compound	symmetry	method	remark	result
Tl2OsO2F4	C2/m	DFT (r2SCAN)	-	m_h at 11° to [100] 8.7 m_0; hole effective mass along the b axis 9.9 m_0; hole mass 11° off the ab-plane normal 31 m_0
CaCo4Ge6	No. 121	DFT (r2SCAN)	-	single-crystal elastic constant C11 261 GPa; single-crystal elastic constant C12 54.0 GPa; single-crystal elastic constant C13 77.1 GPa; single-crystal elastic constant C33 282 GPa; single-crystal elastic constant C44 90.6 GPa; single-crystal elastic constant C66 21.7 GPa
TlScGeSe3	No. 11	hybrid DFT (HSE06)	-	calculated E_g^dir 1.66 eV; calculated E_g (with SOC) 1.32 eV; calculated minimum direct band gap with spin-orbit coupling 1.62 eV
Y2AlSe	No. 63	DFT (r2SCAN)	-	spectral extent of optical hyperbolicity 0.00 eV; mean ε2 over 800–2500 nm (interband only, no Drude term) 25
Sc2MgPt3	No. 123	DFT (r2SCAN)	-	ε_2 at 0.5 eV excluding the intraband (Drude) term 43; ε_2 at 0.75 eV excluding the intraband (Drude) term 21; ε_2 at 1 eV excluding the intraband (Drude) term 15; ε_2 at 1.25 eV excluding the intraband (Drude) term 12; ε_2 at 1.5 eV excluding the intraband (Drude) term 14; ε_2 at 2 eV excluding the intraband (Drude) term 8.9
BSeF	C2/m	r²SCAN+rVV10	-	average electron effective mass 0.41 m_0
CaGaSbO5	No. 15	DFT (r2SCAN)	elastically unstable	single-crystal elastic constant C46 45.3 GPa
Ba3Ni2Zn4	No. 12	DFT (r2SCAN)	-	Ni–Zn nearest-neighbor distance 2.46 Å; Ba–Zn nearest-neighbor distance 3.22 Å
Sc4PtAu3	Pmm2	DFT (r2SCAN)	-	ε_2 at 0.5 eV excluding the intraband (Drude) term 64; ε_2 at 0.75 eV excluding the intraband (Drude) term 55; ε_2 at 1 eV excluding the intraband (Drude) term 44; ε_2 at 1.25 eV excluding the intraband (Drude) term 27; ε_2 at 1.5 eV excluding the intraband (Drude) term 19; ε_2 at 2 eV excluding the intraband (Drude) term 13
K2Ag2ZrSe4	C222	r²SCAN+rVV10	-	Zr quadrupolar coupling constant C_Q (absolute value) 1.67 MHz; highest zero-field quadrupole resonance frequency of the Zr nuclei 0.455 MHz; Se-site V_zz 11.4 ×10²¹ V/m²; η_Q(Se) 0.71
PbTi4(PO4)6	R-3	DFT (r2SCAN)	-	single-crystal elastic constant C15 -1.4 GPa
C18H13NO2	No. 2	r²SCAN+rVV10	-	n(C 2p) per atom summed over filled states 2.7; barycentre of the filled part of the C 2p band referenced to the valence band edge E_v -4.95 eV; n(H 1s) per atom summed over filled states 0.7; barycentre of the filled part of the H 1s band referenced to the valence band edge E_v -5.72 eV; n(O 2p) per atom summed over filled states 4.5; barycentre of the filled part of the O 2p band referenced to the valence band edge E_v -4.12 eV
Sr4BiO(PO4)3	No. 11	DFT (r2SCAN)	-	P–O nearest-neighbor distance 1.53 Å; Bi–O nearest-neighbor distance 2.02 Å; Sr–O nearest-neighbor distance 2.43 Å
LaMnAs2	No. 139	r²SCAN+SOC	-	anisotropy constant K 0.60 MJ/m³; magnetocrystalline anisotropy (MCA) 0.34 meV per magnetic atom
Na6Sr3P4S16	No. 160	DFT (r2SCAN)	-	formation energy from the elements -1.22 eV atom⁻¹
Y2InB2	No. 65	DFT (r2SCAN)	-	shear modulus G 59.6 GPa; Young's modulus E 144 GPa; Poisson's coefficient ν 0.21; crystallographic density D_x 5.67 g/cm^3; bulk modulus 78.6 GPa; elastic anisotropy index Aᵁ 0.85